1. Ta3Nb2VC6 [P3m1], substitutional Sc impurity at the Ta site (Sc_Ta) (site 2 of 3), sublattice concentration 1/12: DFT-r2SCAN (remark: doubtful: the cells may differ in a second way, such as a distortion that only some of them made, so their differences needn't come from the stated change) energy of substitution -1.02 eV
2. NaSe2 [I-42d], substitutional Mg impurity at the Na site (Mg_Na) (site 1 of 2), sublattice concentration 1/16: DFT-HSE06 (remark: doubtful: it includes the strain energy of another functional's geometry) energy of substitution 0.56 eV
3. ScHfRuNi [F-43m], substitutional Co impurity at the Ru site (Co_Ru), sublattice concentration 1/8: DFT-HSE06 energy of substitution 1.62 eV
4. Ca2GaGeAs [P2_1/m], substitutional Sb impurity at the Ge site (Sb_Ge), sublattice concentration 1/6: DFT-r2SCAN energy of substitution -0.50 eV
5. UCuAs2 [P4/nmm], Li substituting for Cu, 1 in 8: DFT-HSE06 (remark: doubtful: it includes the strain energy of another functional's geometry) energy of substitution -0.86 eV
6. MgPbSe2 [C2/m], substitutional P impurity at the Se site (P_Se) (next to 3 Mg and 3 Pb), sublattice concentration 1/16: DFT-HSE06 (remark: doubtful: it includes the strain energy of another functional's geometry) energy of substitution 2.17 eV
7. MgScCrS4 [Imma], Hf substituting for Sc, 1 in 4: TM (remark: doubtful: it includes the strain energy of another functional's geometry) energy of substitution 1.15 eV
8. Pb3O4 [Pbam], substitutional Fe impurity at the Pb site (Fe_Pb) (site 2 of 2), sublattice concentration 1/12: DFT-PBEsol (remark: doubtful: it relaxed to a cell whose proportions differ from the given one's by over 8%) energy of substitution 1.11 eV
9. Ba2LaRuO6 [P-1], Co substituting for Ru, 1 in 4: r²SCAN+rVV10 (remark: not the ground state; doubtful: it includes the strain energy of another functional's geometry) energy of substitution 1.91 eV
10. Ta2WMoS8 [Imm2], P substituting for S (site 3 of 4), 1 in 16: DFT-r2SCAN (remark: doubtful: it includes the strain energy of another functional's geometry) energy of substitution 2.16 eV
11. Mg2Zn4S3Se3 [Pm], substitutional Br impurity at the Se site (Br_Se) (site 3 of 3), sublattice concentration 1/6: optB86b-vdW (remark: doubtful: it includes the strain energy of another functional's geometry) energy of substitution 1.15 eV
12. BeCu2Br4 [I-42m], Se substituting for Br, 1 in 20: DFT-HSE06 (remark: doubtful: it includes the strain energy of another functional's geometry) energy of substitution 1.47 eV
13. tetragonal scheelite BiVO4 [I41/a], As substituting for Bi, 1 in 4: DFT (LDA) (remark: doubtful: it includes the strain energy of another functional's geometry) energy of substitution 2.61 eV
14. Y6In2C [Fm-3m], substitutional N impurity at the C site (N_C), sublattice concentration 1/4: DFT-PBEsol energy of substitution -2.26 eV
15. YRuSi [P4/nmm], substitutional Pd impurity at the Ru site (Pd_Ru), sublattice concentration 1/8: r²SCAN+SOC energy of substitution -0.22 eV
16. FrRbCu2Te2 [Cm], Ag substituting for Cu (site 1 of 2), 1 in 12: DFT-HSE06 energy of substitution 0.16 eV
17. Sc2CrC2 [C2/m], Nb substituting for Sc (4-fold site), 1 in 12: DFT-HSE06 energy of substitution -0.03 eV
18. Pt4SSe5Te2 [P3m1], As substituting for Se (site 1 of 5), 1 in 15: r²SCAN+rVV10 energy of substitution 0.13 eV
19. D022 NbAl3 [I4/mmm], substitutional Cd impurity at the Al site (Cd_Al) (site 2 of 2), sublattice concentration 1/27: DFT-HSE06 energy of substitution 1.37 eV
20. Pd2InO4 [C2/c], substitutional Sn impurity at the In site (Sn_In), sublattice concentration 1/4: DFT-HSE06 energy of substitution -0.93 eV
21. Sr4GaBi [C2/c], substitutional In impurity at the Bi site (In_Bi), sublattice concentration 1/4: DFT-r2SCAN energy of substitution 1.39 eV
22. YAg2Al [Fm-3m], substitutional Zn impurity at the Ag site (Zn_Ag), sublattice concentration 1/32: r²SCAN+D3(BJ)+SOC (remark: doubtful) energy of substitution -0.32 eV
23. YAlN2 [P-4m2], Ge substituting for Al, 1 in 8: DFT-HSE06 (remark: doubtful: it includes the strain energy of another functional's geometry) energy of substitution 3.36 eV
24. BaAg2SiSe2Te2 [C2], substitutional As impurity at the Se site (As_Se), sublattice concentration 1/8: DFT-HSE06 (remark: doubtful: it includes the strain energy of another functional's geometry) energy of substitution 1.63 eV